First-principles data

At the r2SCANh level, Ca₇C₃N₆F₈ in R3̄m shows a magnetization M of 0.00 μB per atom.